Calculated properties

1. bare RuAl(110) surface, C atom (bonded to 3 H and S) of intact adsorbed MeSH, adsorbate coverage of 1.00 per nm²: RPBE ΔSCF on r²SCAN+rVV10 geometries (remark: its lab check passed, but had no case like this; at best metastable, as a reacted form is lower) core-level C 1s binding energy (from the Fermi level, calibrated to one measured line) 284.99 eV
2. SiO₂(101) (α-cristobalite, single SiOH: 4.9 nm⁻²), C atom (in a molecule with no bond to the surface; bonded to 3 H and C; one of 3 alike) of intact adsorbed tBuCOOH, adsorbate coverage of 0.61 per nm²: PBEsol ΔSCF on r²SCAN+rVV10 geometries (remark: its lab check passed, but had no case like this) core-level C 1s binding energy (from the vacuum level of the adsorbate-free surface, calibrated to one measured line) 290.55 eV
3. bare Ir(111), C atom (bonded to N and 2 C, and to Ir of the surface; one of 2 alike) of intact adsorbed benzotriazole, coverage 0.98 per nm²: r²SCAN ΔSCF on r²SCAN+rVV10 geometries (remark: its lab check passed, but had no case like this) core-level C 1s binding energy (from the Fermi level, calibrated to one measured line) 285.29 eV
4. adsorbate-free Ru (0001) facet, C atom (in C5H5Ru; bonded to H, 2 C and Ru; one of 5 alike) of the adsorbed product of the step RuCp2 → Ru(C5H5)* + C5H5*, adsorbate coverage of 0.99 per nm²: PBEsol ΔSCF on r²SCAN+rVV10 geometries (remark: its lab check passed, but had no case like this; the product may have lower forms) core-level C 1s binding energy (from the Fermi level, calibrated to one measured line) 284.58 eV
5. bare Si(100), with buckled dimers (p(2×2)), C atom (bonded to H and 2 C, and to Si of the surface; one of 2 alike) of intact adsorbed pyrrole, coverage 0.85 per nm²: HSE06 ΔSCF on r²SCAN+rVV10 geometries core-level C 1s binding energy (from the vacuum level of the adsorbate-free surface, calibrated to one measured line) 289.13 eV
6. hydroxylated m-HfO₂(1̄11) slab with 2.3 singly coordinated and 2.3 bridge-bonded OH groups per nm² of surface, C atom (in C11H13Hf; bonded to H, 2 C and Hf; one of 10 alike) of the adsorbed product of the step O-H* + HfCp2Me2 → O-Hf(C5H5)2Me* + CH4, adsorbate coverage of 0.76 per nm²: PBEsol ΔSCF on r²SCAN+rVV10 geometries (remark: its lab check passed, but had no case like this; the product may have lower forms) core-level C 1s binding energy (from the vacuum level of the adsorbate-free surface, calibrated to one measured line) 289.67 eV
7. surface-hydroxylated (0001) α-Al₂O₃ (areal density of bridging OH = 15.3 nm⁻²), C atom (in C3H7Cl2Si; bonded to 2 H, C and Si) of the adsorbed product of the step O-H* + Si(nPr)Cl3 → O-Si(nPr)Cl2* + HCl, adsorbate coverage of 0.73 per nm²: r²SCAN ΔSCF on r²SCAN+rVV10 geometries (remark: its lab check passed, but had no case like this; the product may have lower forms) core-level C 1s binding energy (from the vacuum level of the adsorbate-free surface, calibrated to one measured line) 288.38 eV
8. bare NiAl(110), C atom (bonded to O and 2 C, and to Ni of the surface) of intact adsorbed acetone, coverage 1.08 per nm²: PBEsol ΔSCF on r²SCAN+rVV10 geometries (remark: its lab check passed, but had no case like this) core-level C 1s binding energy (from the Fermi level, calibrated to one measured line) 285.04 eV
9. β-Si₃N₄(0001) (6.0 NH₂/nm², 6.0 NH/nm²), C atom (in C9H17HfN2; bonded to H, 2 C and Hf; one of 5 alike) of the adsorbed product of the step N-H* + HfCp(NMe2)3 → N-Hf(C5H5)(NMe2)2* + HNMe2, adsorbate coverage of 0.67 per nm²: HSE06 ΔSCF on r²SCAN+rVV10 geometries (remark: its lab check passed, but had no case like this; the product may have lower forms) core-level C 1s binding energy (from the vacuum level of the adsorbate-free surface, calibrated to one measured line) 289.08 eV
10. adsorbate-free Mo (110) facet, C atom (bonded to H and 2 C, and to Mo of the surface; C-C 1.44 to 1.46 Å, C-surface Mo 2.20 Å; one of 3 alike) of intact adsorbed PhSH, adsorbate coverage of 0.89 per nm²: PBEsol ΔSCF on r²SCAN+rVV10 geometries (remark: its lab check passed, but had no case like this; at best metastable, as a reacted form is lower) core-level C 1s binding energy (from the Fermi level, calibrated to one measured line) 284.18 eV
11. bare TiN(100) surface, C atom (bonded to 3 H and Si; one of 3 alike) of intact adsorbed SiMe3Cl, adsorbate coverage of 0.86 per nm²: PBEsol ΔSCF on r²SCAN+rVV10 geometries (remark: its lab check passed, but had no case like this; at best metastable, as a reacted form is lower; the hole is probably overscreened in this small cell) core-level C 1s binding energy (from the Fermi level, calibrated to one measured line) 285.69 eV
12. bare W(110), C atom (in C10H10Hf; bonded to H and 2 C, and to 2 W of the surface; one of 2 alike) of reacted HfCp2Me2 (split into C10H10Hf (on W) and 2 × CH3 (on W)), coverage 0.88 per nm²: r²SCAN ΔSCF on r²SCAN+rVV10 geometries (remark: its lab check passed, but had no case like this; other products may be lower) core-level C 1s binding energy (from the Fermi level, calibrated to one measured line) 284.51 eV